First-principles data

* trigonal NiVAsO$_6$ (P-31c, no. 163): r2SCAN+U electrons per atom (filled shells, As 4p) 1.1, band centre from the valence band top (filled shells, As 4p) -5.70 eV, electrons per atom (filled shells, O 2p) 4.9, band centre from the valence band top (filled shells, O 2p) -2.88 eV
* MnCmO4 (I41/amd): r2SCAN+U shifted to the HSE06 gap refractive index at 589 nm (across c) 2.33, refractive index at 589 nm (along c) 2.48
* hexagonal Y$_3$Mg$_3$CuZnAl (P-6, no. 174): r²SCAN absorption of a small sphere in water (400 to 700 nm) 24 μm²/μm³, absorption of a small sphere in water (700 to 1350 nm) 5.1 μm²/μm³
* SrFeHf2N4 (Cmcm): r²SCAN mean Bader charge (Sr) 1.46 e, mean Bader charge (Fe) 1.06 e, mean Bader charge (Hf) 2.30 e, mean Bader charge (N) -1.78 e
* tetragonal CrRh$_2$Pd (P4/mmm, no. 123): r²SCAN field gradient Vzz (Pd) 0.76 ×10²¹ V/m², field gradient's asymmetry (Pd) 0.00, quadrupole coupling size (Pd) 12.2 MHz, highest NQR line (Pd) 3.65 MHz
* hexagonal Mg$_{10}$Zn$_3$Ga$_3$ (P-62m, no. 189): r²SCAN nearest neighbours (Mg–Ga) 2.76 Å, nearest neighbours (Mg–Zn) 2.79 Å
* Ti2V2C3 (C2/m): r²SCAN elastic constant (C44) 163 GPa, elastic constant (C55) 140 GPa, elastic constant (C66) 185 GPa, elastic constant (C15) 34.2 GPa, elastic constant (C25) -11.3 GPa, elastic constant (C35) 34.4 GPa
* orthorhombic ScMg$_3$Pt$_4$ (Pmma, no. 51): r²SCAN resistivity times mean free path along worst axis 16.1 ×10⁻¹⁶ Ω m²
* orthorhombic Ni$_2$Cu$_3$Ga (Cmcm, no. 63): r²SCAN nearest neighbours (Cu–Cu) 2.47 Å, nearest neighbours (Ni–Ga) 2.47 Å
* monoclinic SnNS (P2$_1$/c, no. 14): r2SCAN+rVV10 theoretical least direct gap 1.68 eV, theoretical band gap with spin-orbit coupling 1.59 eV
* orthorhombic Y$_6$RhPt$_5$ (Immm, no. 71): r²SCAN states at the Fermi level 0.45 per eV per atom
* cubic Rb$_2$MnGeCl$_6$ (Fm-3m, no. 225): r2SCAN+U+rVV10 energy above hull 33 meV/atom, density 3.16 g/cm³
* monoclinic CaRuN$_3$ (P2/m, no. 10): r²SCAN permittivity at 633 nm (ε1) -3.4, permittivity at 633 nm (ε2) 19
* orthorhombic Y$_3$AuC (Pnma, no. 62): r²SCAN states at the Fermi level 0.80 per eV per atom
* monoclinic AuOsBr$_6$ (C2/m, no. 12): r2SCAN+rVV10 energy of formation -0.17 eV/atom
* trigonal NiTeS (P3m1, no. 156): r2SCAN+rVV10 field gradient Vzz (Ni) 1.76 ×10²¹ V/m², field gradient's asymmetry (Ni) 0.00, quadrupole coupling size (Ni) 6.91 MHz, highest NQR line (Ni) 3.45 MHz, field gradient Vzz (Te) 3.27 ×10²¹ V/m², field gradient's asymmetry (Te) 0.00
* monoclinic C$_{14}$H$_{10}$HgN$_6$S$_2$ (C2/c, no. 15): HSE06 theoretical least direct gap 3.22 eV, theoretical band gap with spin-orbit coupling 3.17 eV, theoretical least direct gap with spin-orbit coupling 3.21 eV
* monoclinic KLiPuO$_3$ (P2$_1$/m, no. 11): r2SCAN+U energy of formation -2.66 eV/atom
* monoclinic C$_{10}$H$_8$Br$_2$Cl$_2$CuN$_2$ (P2$_1$/c, no. 14): r2SCAN+rVV10 nearest neighbours (H–C) 1.08 Å, nearest neighbours (N–C) 1.34 Å, nearest neighbours (C–C) 1.38 Å, nearest neighbours (C–Cl) 1.73 Å, nearest neighbours (N–Cu) 2.01 Å, nearest neighbours (Cu–Br) 2.44 Å
* NiAu3 (I4/mmm): r²SCAN nearest neighbours (Au–Au) 2.81 Å, nearest neighbours (Ni–Au) 2.81 Å
* rhombohedral RuRh$_4$ (R-3m, no. 166): r²SCAN bulk modulus 293 GPa
* Fr2AmTe3O12 (R-3m): r²SCAN nearest neighbours (Te–O) 1.88 Å, nearest neighbours (Am–O) 2.19 Å, nearest neighbours (Fr–O) 3.25 Å
* monoclinic Y$_3$PTe$_2$ (C2/m, no. 12): r2SCAN+rVV10 wavelength (dip in reflectance) 620 nm, reflectance (dip in reflectance) 20 %
* NiPd14Pt (Amm2): r2SCAN + SOC magnetic anisotropy constant 0.14 MJ/m³, magnetic anisotropy energy 0.21 meV per magnetic atom, spin magnetisation 0.36 T